Computed values

Q: What does rVV10 give for ordered Sn$_{0.25}$Ge$_{0.625}$Si$_{0.125}$ (R3m, #160) (remark: doubtful: it includes the strain energy of another functional's geometry)?
A: The ΔE$_f$ is 0.09 eV per atom.

Task: estimate the MACE-MPA-0 (machine-learned potential) result for Ge$_2$BiSbTe$_5$ (R3m, #160) (remark: doubtful: it includes the strain energy of another functional's geometry).
Answer: ΔE$_f$ -0.16 eV per atom

Q: What does GGA-PBEsol give for ReSeTe (P$\bar{6}$m2, #187) (remark: doubtful: it includes the strain energy of another functional's geometry)?
A: The ΔE$_f$ is 0.09 eV per atom.

Q: What does r²SCAN give for RbAlF$_4$ (P4/mbm, #127)?
A: The ΔE$_f$ is -3.68 eV per atom.

Q: What does GGA-PBE give for ordered PtSn$_{0.5}$Si$_{0.5}$ (Pmc2$_1$, #26)?
A: The ΔE$_f$ is -0.47 eV per atom.

Task: estimate the GGA-PBEsol result for CoAgCu4 (Cm).
Answer: ΔE$_f$ 0.22 eV per atom

Q: What does PBE+D2 give for Cd$_2$PI (R3m, #160) (remark: doubtful: it includes the strain energy of another functional's geometry)?
A: The ΔE$_f$ is -0.21 eV per atom.

Q: What does PET-OMat-S (machine-learned potential) give for Si2CSn (Pmm2)?
A: The ΔE$_f$ is 0.45 eV per atom.

Task: estimate the LDA result for PbHgZn$_6$S$_8$ (P3m1, #156) (remark: doubtful: it includes the strain energy of another functional's geometry).
Answer: ΔE$_f$ -0.70 eV per atom

Task: estimate the r²SCAN result for PbZnHgTe3 (Imm2).
Answer: ΔE$_f$ -0.29 eV per atom

Q: What does PBE+D3(BJ) give for ordered Cu$_2$Sb$_{0.5}$As$_{0.5}$ (P4mm, #99) (remark: doubtful: it includes the strain energy of another functional's geometry)?
A: The ΔE$_f$ is 0.04 eV per atom.

Task: estimate the GGA-PBEsol result for ordered Ga$_{0.5}$Al$_{0.5}$As$_{0.5}$Sb$_{0.5}$ (R3m, #160).
Answer: ΔE$_f$ -0.23 eV per atom

Q: What does GGA-PBEsol give for Mg2ReB6 (P6/mmm)?
A: The ΔE$_f$ is -0.09 eV per atom.

Task: estimate the MACE-MPA-0 (machine-learned potential) result for ordered MgSi$_{0.5}$Ge$_{0.5}$O$_3$ (R3, #146).
Answer: ΔE$_f$ -2.49 eV per atom

Task: estimate the LAK result for ordered Ge$_{0.75}$Si$_{0.25}$O$_2$ (P2/m, #10) (remark: doubtful: it includes the strain energy of another functional's geometry).
Answer: ΔE$_f$ -2.13 eV per atom

In experiments on RuSi (phase not stated), the formation enthalpy is -84.5 kJ/mol (298 K).
Task: estimate the GGA-PBEsol result for RuSi (Pnma, #62) (remark: doubtful: it includes the strain energy of another functional's geometry).
Answer: ΔE$_f$ -0.58 eV per atom